Formula	Method	d(Hf–N) in the adsorbate [Å]
HfCp(NH)Cl3 adsorbed on Hf/N-terminated HfN(100)	rev-vdW-DF2	1.99